[r2SCAN+U] monoclinic V₃O₇ [C2/c]: mass per unit volume = 3.59 g/cc, E_hull (compound itself excluded from the hull) = 1 meV atom⁻¹ [experiment: density = 3.58 g/cm³]
[r2SCAN+rVV10] triclinic ZrSeF₂ [P1̄]: mass per unit volume = 5.04 g/cc, E_hull (compound itself excluded from the hull) = 40 meV atom⁻¹, cohesive energy per atom = 5.72 eV per atom
[r2SCAN+rVV10] rock-salt SnSb: mass per unit volume = 7.02 g/cc, E_hull (compound itself excluded from the hull) = 6 meV atom⁻¹, cohesive energy per atom = 3.14 eV per atom, electronic DOS g(EF) = 0.37 per eV per atom [experiment: density = 6.94 g/cm³ (B1)]
[r2SCAN] monoclinic NiAl₃SiN₅ [P2₁]: mass per unit volume = 3.85 g/cc, E_hull (compound itself excluded from the hull) = 63 meV atom⁻¹, cohesive energy per atom = 5.62 eV per atom
[PBEsol] orthorhombic Co₂Pd₁₄S₇ [Fmm2]: mass per unit volume = 8.92 g/cc, E_hull (compound itself excluded from the hull) = 58 meV atom⁻¹, electronic DOS g(EF) = 0.54 per eV per atom
[r2SCAN] hexagonal V₅S₆ [P6₃22]: mass per unit volume = 4.32 g/cc, E_hull (compound itself excluded from the hull) = 120 meV atom⁻¹, cohesive energy per atom = 4.93 eV per atom, electronic DOS g(EF) = 0.29 per eV per atom
[r2SCAN] monoclinic Cu₃InO₆ [C2/m]: mass per unit volume = 5.86 g/cc, E_hull (compound itself excluded from the hull) = 28 meV atom⁻¹, cohesive energy per atom = 4.02 eV per atom, electronic DOS g(EF) = 0.22 per eV per atom
[r2SCAN+rVV10] orthorhombic Sb₂S₃ [Cmc2₁]: mass per unit volume = 4.45 g/cc, cohesive energy per atom = 3.27 eV per atom [experiment: Sb2S3 (Pnma): cohesive energy = 3.12 eV per atom (heats of formation); Sb2S3 (stibnite, Pnma): density = 4.63 g/cm³ (calculated from X-ray cell)]
[r2SCAN+rVV10] monoclinic Ti₃NbAs₅ [C2/m]: mass per unit volume = 5.98 g/cc, E_hull (compound itself excluded from the hull) = 114 meV atom⁻¹, cohesive energy per atom = 4.91 eV per atom, electronic DOS g(EF) = 0.34 per eV per atom
[r2SCAN+rVV10] orthorhombic ZrSnO₃ [Pca2₁]: mass per unit volume = 5.67 g/cc, cohesive energy per atom = 6.40 eV per atom
[r2SCAN] rhombohedral SrGaSn₅ [R3̄m]: mass per unit volume = 5.42 g/cc, E_hull (compound itself excluded from the hull) = 61 meV atom⁻¹, cohesive energy per atom = 3.21 eV per atom, electronic DOS g(EF) = 0.15 per eV per atom
[r2SCAN+rVV10] rhombohedral Ca₂PbSnTeSe₃ [R3m]: mass per unit volume = 5.66 g/cc, E_hull (compound itself excluded from the hull) = 46 meV atom⁻¹, cohesive energy per atom = 4.07 eV per atom
[r2SCAN+rVV10] trigonal CuSe [P3̄m1], no spin: mass per unit volume = 6.10 g/cc, cohesive energy per atom = 3.61 eV per atom, electronic DOS g(EF) = 0.509 per eV per atom [experiment: CuSe (P63/mmc): cohesive energy = 603 kJ/mol, or 3.12 eV per atom (heats of formation); CuSe (klockmannite, P63/mmc): density = 6.122 g/cm³ (298 K, X-ray density)]
[r2SCAN+rVV10] triclinic HfSnWSe₆ [P1]: mass per unit volume = 7.10 g/cc, E_hull (compound itself excluded from the hull) = 34 meV atom⁻¹, cohesive energy per atom = 4.70 eV per atom, electronic DOS g(EF) = 0.06 per eV per atom
[r2SCAN+rVV10] monoclinic Hf₃Te₅ [C2/c]: mass per unit volume = 8.51 g/cc, E_hull (compound itself excluded from the hull) = 0 meV atom⁻¹, cohesive energy per atom = 5.02 eV per atom, electronic DOS g(EF) = 0.45 per eV per atom
[r2SCAN+rVV10] orthorhombic MgBeSe₂ [Pna2₁]: mass per unit volume = 3.75 g/cc, E_hull (compound itself excluded from the hull) = 48 meV atom⁻¹, cohesive energy per atom = 3.94 eV per atom
[r2SCAN] VMo2N3 [Pmn21]: mass per unit volume = 8.29 g/cc, E_hull (compound itself excluded from the hull) = 32 meV atom⁻¹, cohesive energy per atom = 5.83 eV per atom, electronic DOS g(EF) = 0.26 per eV per atom
[PBEsol] rhombohedral MgCrN₂ [R3̄m]: mass per unit volume = 4.90 g/cc, E_hull (compound itself excluded from the hull) = 120 meV atom⁻¹, electronic DOS g(EF) = 0.44 per eV per atom
[r2SCAN] trigonal MgTiNb₂ [P3̄m1]: mass per unit volume = 5.70 g/cc, E_hull (compound itself excluded from the hull) = 41 meV atom⁻¹, cohesive energy per atom = 4.77 eV per atom, electronic DOS g(EF) = 1.08 per eV per atom
[r2SCAN+rVV10] orpiment (As2S3) [P21/c], no spin: mass per unit volume = 3.46 g/cc, cohesive energy per atom = 3.24 eV per atom [experiment: As2S3 (orpiment, P21/c): density = 3.43 g/cm³ (298 K); As2S3 (phase not stated): cohesive energy = 3.32 eV per atom (heats of formation)]
[r2SCAN] tetragonal CoBe₃O [P4̄m2], no spin: mass per unit volume = 4.23 g/cc, cohesive energy per atom = 4.79 eV per atom, electronic DOS g(EF) = 0.221 per eV per atom
[r2SCAN] tetragonal Mg₃Ru₂In₅ [P4/mmm]: mass per unit volume = 6.52 g/cc, E_hull (compound itself excluded from the hull) = 149 meV atom⁻¹, cohesive energy per atom = 3.01 eV per atom, electronic DOS g(EF) = 0.35 per eV per atom
[r2SCAN+rVV10] BiAuOF2 [P21/m], no spin: mass per unit volume = 9.83 g/cc, cohesive energy per atom = 3.72 eV per atom
[r2SCAN] cubic TiPtPb [F4̄3m]: mass per unit volume = 11.99 g/cc, E_hull (compound itself excluded from the hull) = 55 meV atom⁻¹, cohesive energy per atom = 5.00 eV per atom
[r2SCAN] tetragonal Gd₂ScGe₂ [P4/mbm]: mass per unit volume = 7.16 g/cc, E_hull (compound itself excluded from the hull) = 30 meV atom⁻¹, cohesive energy per atom = 4.85 eV per atom, electronic DOS g(EF) = 0.35 per eV per atom
[r2SCAN] triclinic ScAlTiO₅ [P1̄]: mass per unit volume = 3.99 g/cc, E_hull (compound itself excluded from the hull) = 61 meV atom⁻¹, cohesive energy per atom = 6.74 eV per atom
[r2SCAN] orthorhombic Au₂TiSi [Pmmm]: mass per unit volume = 11.93 g/cc, E_hull (compound itself excluded from the hull) = 68 meV atom⁻¹, cohesive energy per atom = 4.38 eV per atom, electronic DOS g(EF) = 0.51 per eV per atom
[r2SCAN] monoclinic TaV₂C₂ [C2/m]: mass per unit volume = 9.15 g/cc, E_hull (compound itself excluded from the hull) = 85 meV atom⁻¹, cohesive energy per atom = 7.08 eV per atom, electronic DOS g(EF) = 0.53 per eV per atom
[r2SCAN] orthorhombic La₂Ge₂VN₅ [Cmc2₁]: mass per unit volume = 5.31 g/cc, E_hull (compound itself excluded from the hull) = 179 meV atom⁻¹, cohesive energy per atom = 5.33 eV per atom, electronic DOS g(EF) = 0.01 per eV per atom
[r2SCAN] rhombohedral GaAlBN₃ [R3m]: mass per unit volume = 4.46 g/cc, E_hull (compound itself excluded from the hull) = 349 meV atom⁻¹, cohesive energy per atom = 5.37 eV per atom
[r2SCAN+rVV10] Mg3O2(SeO3) [R-3m]: mass per unit volume = 3.12 g/cc, E_hull (compound itself excluded from the hull) = 339 meV atom⁻¹, cohesive energy per atom = 4.51 eV per atom
[r2SCAN] orthorhombic MgSiO₃ [Pnma]: mass per unit volume = 3.34 g/cc, E_hull (compound itself excluded from the hull) = 45 meV atom⁻¹, cohesive energy per atom = 6.00 eV per atom [experiment: MgSiO3 (phase not stated): density = 3.28 g/cm³]